Simulation summary

Formula  Space group  Method  Closest V–Cl contact distance [Å]  Closest Li–Cl contact distance [Å]  Closest In–Cl contact distance [Å]
LiIn$_2$VCl$_6$  R$\bar{3}$m  r2SCAN+U  2.39  2.54  3.40